At the r²SCAN level, an O atom (neighbours Zn at 2.09 Å (which has 4 O), In at 2.11 Å (5 O), In at 2.19 Å (6 O), In at 2.22 Å (5 O); 2.65 Å from the defect) at an O vacancy (charge 0; the missing O was bonded to 2 In and 1 Ga; nearest metals Ga at 1.7 Å, In at 2.0 Å, In at 2.5 Å, Zn at 2.9 Å and In at 3.0 Å) in amorphous InGaZnO4 quenched at 270 K/ps (remark: such values missed their lab check; a learned potential made the glass; the sign means little, as η is near 1) shows a ¹⁷O QCC (C_Q) of 2.43 MHz and a ηQ of 0.95.